Computed values

formula, symmetry, case, functional, theoretical VBM–CBM gap [eV], experiment
barium zirconate, "I4/mcm, tetragonal", shear strain of +2.25% between the [100] and [001] directions, optPBE-vdW, 3.21, "unstrained BaZrO3 (cubic perovskite, Pm-3m): band gap = 5.3 eV"